Task: estimate the PBEsol result for an ordered Zr₀.₅Ti₀.₅N(010) slab (space group Pmmn) (8.8 Å film).
Answer: surface energy γ 1.5 J m⁻²

Task: estimate the PBE result for Sb incorporated on the Mo sublattice (Sb_{Mo}) (site 2 of 2) in MoS₂Se₂W (space group Pm) (1 in 4) (remark: doubtful: the moment doesn't fit the electron count, so bands are partly filled on this k-mesh).
Answer: net μ_spin per cell 0.829 Bohr magnetons and highest spin moment of any atom 0.179 Bohr magnetons